Computed values

second transition state for Si–O bond cleavage in Si(OH)3-OSiH3 (SiO2 cluster model) by HCl in aqueous solution, 3 further explicit waters, etchant at 1 mol/L, its parts already together, associative path; at this point: Si-O breaks by ωB97M-V/SMD//B3LYP-D4 -> WBI(Si–O_leaving) 0.23, q_IAO(central Si) 1.75 e, IAO charge on the leaving O -0.86 e
a-SiC:H with 42 at.% H (modeled as Si40C44H60), reaction Si-H + HCl → Si-Cl + H2 of one molecule with one Si-H bond, r(Si–H) = 1.49 Å, one bond selected for low E_TS, attacked Si CN = 1 (H) + 3 (C), leaving H CN = 1 (Si) by transition-state theory on r2SCAN+rVV10 (remark: not checked against measurements; the glass is a bond-switching model; no tunnelling or back reaction) -> log10 of the frequency factor in s⁻¹ at 900 °C, zero-point term included 13.2
bare Mo(110), reaction MoO2Cl2 → MoO2Cl* + Cl* at a full inhibitor layer of isopropanol (bound by iPrOH → C3H7O* + ½ H2; 3.9 per nm²), less one molecule per cell,, 1.54 nm² cell, gas at 10 Pa by transition-state theory on rev-vdW-DF2//r2SCAN+rVV10 (remark: not checked against measurements; an upper limit; with estimated vibrations) -> log10 of the reactive sticking coefficient at 400 °C 0.0
monoclinic AlCu in C2/m, vacancy on the Cu sublattice (V(Cu)), Cu (2a) site, unit cell with β = 125° by DFT-r2SCAN -> relaxation volume V_rel calculated with a supercell of 240 lattice sites -4.9 Å3, separation between the vacancy center and the closest aluminum atom 2.41 Å
Si3Ge (P-4m2) with N on 4.17% of the Si sites (1.5×10²¹ cm⁻³), ordered alloy, periodic array of neutral dopants, site beside 4 Si, at the undoped r2SCAN lattice, site symmetry m, no spin-orbit coupling by TASK on r2SCAN geometries (remark: not checked against measurements; another form is close in energy, and other methods may prefer it) -> magnetic moment per dopant atom 1 Bohr magnetons, local spin moment m_N 0.06 Bohr magnetons, spin magnetic moment on the atoms coordinating N 0.29 Bohr magnetons
monoclinic P21/c HfO2 co-doped with Lu (6.25%) and Nb (6.25%) on the cation sublattice, stress-free, Hf28Lu2Nb2O64 SQS supercell, one configuration by DFT-HSE06 (remark: not checked against measurements) -> smallest of the three pseudocubic lattice parameters 5.129 Å, intermediate pseudocubic lattice parameter 5.177 Å, max(a_pc, b_pc, c_pc) 5.307 Å
low-density amorphous InGaZnO4 (4.75 g/cm³), O atom (bonded to 2 In and 2 Zn; 2.50 Å from the defect) at an O vacancy holding one H (charge +1; as H on metal; the missing O was bonded to 1 In and 3 Zn; nearest metals Zn at 1.9 Å, In at 1.9 Å, Zn at 2.0 Å, Zn at 3.1 Å and Zn at 3.2 Å) by HSE06 on r2SCAN geometries (remark: such values missed their lab check; a learned potential made the glass) -> ¹⁷O quadrupolar coupling constant C_Q -2.19 MHz
aqueous cleavage of the Si-O bond of Si(CH3)3-OSi(CH3)2(OSi(CH3)3) by OH⁻, plus 3 explicit H2O, etchant conc. 1 M, proceeding associatively by ωB97M-V/SMD//B3LYP-D4 (remark: this method missed its lab check) -> electronic complexation energy (reactant complex minus separated reactants) -40.7 kJ mol⁻¹, electronic energy of transition state 1 (silicon–oxygen bond formation) referenced to the infinitely separated reactants 7.6 kJ mol⁻¹, E_el(adduct intermediate) − E_el(separated reactants) -1.3 kJ mol⁻¹, electronic energy of TS2 (Si-O bond cleavage) relative to the separated reactants 9.5 kJ mol⁻¹, E_elec(PC) rel. to isolated reactants -56.9 kJ mol⁻¹
cubic germanium in Fd-3m, fully relaxed (001)[110] shear deformation by HSE06 on r2SCAN geometries (remark: on a coarse k-mesh that may miss the band edges) -> band-gap energy at the highest point of the r2SCAN stress–strain curve 0.00 eV
amorphous HfO2 with 6.7 F per nm², reaction Hf* + 4 F* + 4 Zn(C2H5)2(g) → Hf vacancy + Hf(C2H5)4(g) + 4 ZnF(C2H5)(g) at a top Hf atom (originally bonded to 5 F and 1 O), 1.19 nm² cell by rev-vdW-DF2//r2SCAN+rVV10 (remark: r2SCAN+rVV10 missed its lab check on which materials etch; one patch of a glass that a learned potential made; the surface is metastable, as it has a lower form) -> overall reaction energy per removed atom 8.23 eV
a-In–Ga–Zn–O with cation ratio In:Ga:Zn = 5:1:6, O atom (neighbours Ga at 1.88 Å (which has 4 O), In at 2.11 Å (5 O), In at 2.25 Å (6 O); 3.24 Å from the defect) at an O vacancy holding one H (charge -1; as H on metal; the missing O was bonded to 2 In and 2 Zn; nearest metals Zn at 2.0 Å, Zn at 2.1 Å, In at 2.1 Å, In at 2.3 Å and In at 3.7 Å) by HSE06 ΔSCF on r2SCAN geometries (remark: not checked against measurements; a learned potential made the glass; metals trap two of the electrons, and in HSE06 such forms are almost never as stable as charge +1; includes a lasting rearrangement of the glass; without the cell's charged background, about 0.2 eV higher per unit of positive charge) -> O 1s chemical shift in binding energy, referenced to the average of all O sites in the defect-free film -0.01 eV
substrate-free ZrO2 film 6 cation layers thick, cut parallel to the (001) plane of the tetragonal P42/nmc crystal, Miller indices referred to a 3.6 × 3.6 × 5.2 Å cell, under +3% biaxial strain, clean surfaces, symmetry-constrained by HSE06 on r2SCAN+rVV10 geometries (remark: this method missed its lab check; keeps its phase only while its symmetry is held; the k-mesh can miss a band edge) -> ionisation potential from the bulk valence band maximum averaged over the two faces 8.42 eV
AlN(10-10), with one NH2 on each top Al and one H on each top N, band of the rock of NH2 bonded to Al (mixed with the wag of NH2 bonded to Al; the lower in wavenumber of 2 such; 4 modes per cell) at the reacting site after the step N-H* + HfCl4 → N-HfCl3* + HCl, 0.9 nm² cell by r2SCAN+rVV10 (remark: noisy force constants; the product may have lower forms; less sure, as it couples to atoms that were held) -> participation of the named motion in the band 62 %
PH2 adsorbed on Rh(211) by RPBE//rev-vdW-DF2 (remark: the same calculation in rev-vdW-DF2 missed its lab check; some starts fell apart, so it may be short-lived) -> formation energy (reference species: PH3(g), H2(g)) -1.63 eV
dried amorphous SiO2, with strained, exposed Si and 1.4 free OH per nm², Cl atom (in C3H7Cl2Si; bonded to Si; accepting an H bond from O; one of 2 alike) of reacted Si(nPr)Cl3 (split into C3H7Cl2Si (on O) and Cl (on Si)), coverage 0.69 per nm² by HSE06 ΔSCF on r2SCAN+rVV10 geometries (remark: its lab check passed, but had no case like this; one small patch, and a learned potential made the glass; the surface is metastable, as it has a lower form; other products may be lower) -> Cl 2p3/2 core-electron binding energy (CEBE) from the adsorbate-free substrate's vacuum level on a scale anchored to one measured line 205.73 eV
complex formation step C2H7NO + [Fe(C2H7NO)(H2O)5]³⁺ ⇌ [Fe(C2H8NO)2(OH)2(H2O)2]³⁺ + H2O in aqueous medium, ligand, in any protonation state: ethanolamine by ωB97M-V/SMD//B3LYP-D4 with 12 explicit outer waters (remark: this method missed its lab check; the method's mean absolute error on like measurements is 1.8 log units) -> log10 of the complex formation constant at 25 °C 6.0, ΔG°_rxn(25 °C) -34.0 kJ mol⁻¹
amorphous Ga-Zn mixed oxide with a molar Ga-to-Zn ratio of 1:5, O atom (bonded to 4 Zn at 1.95 to 2.02 Å) (the higher in coupling of 2 such), defect-free, melt-quenched sample 1 by HSE06 on r2SCAN geometries (remark: such values missed their lab check; a learned potential made the glass) -> ¹⁷O quadrupolar coupling constant C_Q 1.84 MHz
vacancy-compensated Ba-doped Pca2₁ HfO2, Ba on 3.12% of cation sites and vacancies on 1.56% of O sites, (111) epitaxial film, -1% biaxial strain, alloy modeled by one Hf31BaO63 SQS by r2SCAN+rVV10 -> CN_eff(Ba) 6.9, average bond length of Ba 2.581 Å, CN_eff(Hf) 6.7, average bond length of Hf 2.122 Å, CN_eff(O) 3.3, average bond length of O 2.122 Å
wurtzite-type GaN(0001) layer contacted on both sides by grounded CoAl(110) electrodes, 8 cation planes thick, CsCl-type CoAl strained to fit the film, abrupt single-domain model, at the interface that the polarization points away from by r2SCAN+rVV10 (remark: not checked against measurements) -> N_contacts/A for N(film)–Al(electrode) 9.1 per nm², shortest N(film)–Al(electrode) distance 1.94 Å, mean interfacial bond length between film N and electrode Al 2.02 Å, N_contacts/A for N(film)–Co(electrode) 6.8 per nm², shortest N(film)–Co(electrode) distance 2.08 Å, mean interfacial bond length between film N and electrode Co 2.17 Å
O dangling bond (backed by one Si) with added H near the interface of SiO2 on Si(001), at a depth of 4.0 Å in amorphous SiO2 from interface 1 by DFT-HSE06 (remark: one site in one model; a lower structure may be missing; this method missed its lab check) -> binding energy (positive if bound) relative to interstitial H 2.3 Å into the amorphous SiO2 (Fermi level at the VBM of Si) 3.32 eV, binding energy (positive if bound) relative to interstitial H 2.3 Å into the amorphous SiO2 (Fermi level at mid-gap of Si) 3.32 eV
gas-phase reaction InMe2(Me-amd) → InMe(Me-amd) + Me, Me-amd: N,N'-dimethylacetamidinato by a collision-limit estimate on ωB97M(2)//PBE0-D3(BJ) (remark: not checked against measurements) -> log10 of the upper limit to the high-pressure-limit rate constant (s⁻¹) at 200 °C -12.1, log10 of the upper limit to the high-pressure-limit rate constant (s⁻¹) at 300 °C -6.7, log10 of the upper limit to the high-pressure-limit rate constant (s⁻¹) at 400 °C -3.0
S substituting for Ru at the coincidence interface of RuAl(110) with Si-terminated 3C-SiC(111), one solute atom per 1.64 nm², matched at 13:20 surface cells, rotated by 16.1°, SiC strained by 0.8% and -1.3% by DFT-r2SCAN (remark: not checked against measurements; an idealized interface, with no sites tried inside the SiC; the host has moments that may be an artifact) -> bulk-to-free-surface segregation energy of a substitutional solute, bulk RuAl to RuAl fracture surface (negative ⇒ segregation favoured) -2.82 eV
gas-phase dissociative ionization e⁻ + GeEt2 → GeEt⁺ + C2H5 + 2 e⁻ by r2SCAN-D4//ωB97X-D3(BJ) (remark: not checked against measurements) -> thermochemical threshold at 0 K 9.22 eV
aqueous cleavage of the Ti-N bond of Ti(OH)3-NHTi(OH)3 (a cluster model of the oxidised surface of a nitride of Ti) by acetic acid, extra explicit waters: 3, etchant: 1 M, path: new group binds to the metal first by ωB97M-V/SMD//B3LYP-D4 (remark: this method missed its lab check; the change with temperature is unreliable; a lower path may exist; the metal has fewer neighbors than in many solids, so may react far more easily than its film; the metal may hold too few waters; ωB97M-V's barriers on metals are below measured ones; forms with a further bridge, which can be much lower, were left out) -> ΔG‡(80 °C, largest rise from reactants or any earlier minimum) 18.0 kJ mol⁻¹, base-10 logarithm of the per-bond Eyring rate in s⁻¹ at 80 °C and an etchant concentration of 1 mol L⁻¹ 10.2
the Σ19 (532)[-111] symmetric tilt grain boundary in bcc W by DFT-r2SCAN (remark: not checked against measurements) -> ideal work of separation 5.32 J m⁻²
interfacial C in the Ru(0001)/N-TiN(111) coincidence interface (N-terminated TiN), solute coverage 1 atom per 1.01 nm², 16:13 coincidence cell, 13.9° rotation, TiN strained 0.3% and 0.3% by RPBE (remark: the same calculation in r2SCAN missed its lab check; an idealized interface, with no sites tried inside the TiN) -> change in ideal work of separation per segregant atom, Rice-Wang thermodynamic model, segregant on the TiN fracture surface (negative if embrittling) -0.60 eV
an adlayer of atomic Ni on Ni(111), 0.85 nm² cell by rev-vdW-DF2 (remark: not checked against measurements; lies above a mixture of thinner and denser layers in rev-vdW-DF2) -> mean formation energy per adsorbate under Ni-rich conditions (μ_Ni of the bulk solid) at 4.7 nm⁻² 0.73 eV, mean formation energy per adsorbate under Ni-rich conditions (μ_Ni of the bulk solid) at 7.1 nm⁻² 0.58 eV, mean formation energy per adsorbate under Ni-rich conditions (μ_Ni of the bulk solid) at 9.4 nm⁻² 0.42 eV, mean formation energy per adsorbate under Ni-rich conditions (μ_Ni of the bulk solid) at 11.8 nm⁻² 0.35 eV, mean formation energy per adsorbate under Ni-rich conditions (μ_Ni of the bulk solid) at 14.2 nm⁻² 0.23 eV, mean formation energy per adsorbate under Ni-rich conditions (μ_Ni of the bulk solid) at 16.5 nm⁻² 0.14 eV
(100)-(2×1) Si0.5Ge0.5 with one Cl on each dimer atom, etch step (*Ge)GeCl3 → *GeCl + GeCl2(g) (GeCl2 leaving; once the site has reacted with 2 Cl2), initial bonded neighbors of one Ge at the site: Cl 2.17 Å, Cl 2.17 Å, Cl 2.18 Å, Ge 2.57 Å, 1.22 nm² slab cell by transition-state theory on rev-vdW-DF2//r2SCAN+rVV10 (remark: r2SCAN+rVV10 missed its lab check on barriers; a lower path may exist; includes the strain of a crowded layer; one random arrangement of the alloy) -> log10[k(25 °C)/s⁻¹] for crossing the barrier 8.6, log10[k(250 °C)/s⁻¹] for crossing the barrier 10.6, log10[k(600 °C)/s⁻¹] for crossing the barrier 11.7
N(CH3)2 transfer from adsorbed CpAl(N(CH3)2)2 to the Al/Ni-terminated NiAl(110) surface to leave adsorbed CpAl(N(CH3)2) by r2SCAN+rVV10//rev-vdW-DF2 (remark: the same calculation in rev-vdW-DF2 missed its lab check) -> energy barrier for the surface reaction from the adsorbed initial state 0.72 eV, TS energy vs. gas-phase reactant -1.96 eV
non-crystalline TiO2, reaction Ti-O + NH3 → Ti-NH2 + H-O of one molecule with one Ti-O bond, bond selected as typical, Ti–O distance 1.92 Å, first shell of 6 O for the attacked Ti and 3 Ti for the leaving O, Ti–O–Ti angles involving the bond 97°, 155° by r2SCAN+rVV10 (remark: a learned potential made the glass) -> calculated E_g(Γ) before the molecule arrives 3.00 eV, calculated Γ-point band gap of the supercell in the pre-reaction complex 2.77 eV
diamond cubic silicon, H-Sb pair (H(i)–Sb(Si)), charge 0, C3v symmetry, atom: the defect's H, with 1 Si as neighbours by DFT-r2SCAN -> Einstein frequency along the stiffest axis (all other atoms fixed) 1713 cm⁻¹, second-highest vibrational wavenumber from the single-atom partial Hessian (all other atoms frozen) 799 cm⁻¹, ν̃_E (softest axis, all other atoms fixed) 797 cm⁻¹
clean TiN (100) facet, reaction [C2HN3]H* + RuO4 → [C2HN3]ORuO2(OH)* at a full inhibitor layer of 1,2,4-triazole (bound by triazole → C2H2N3* + ½ H2; 5.6 per nm²), 1.78 nm² slab cell, gas phase at 10 Pa by transition-state theory on rev-vdW-DF2//r2SCAN+rVV10 (remark: not checked against measurements; with estimated vibrations) -> log10 k_fwd (k_fwd in s⁻¹, adsorbed reactant) at 250 °C -3.2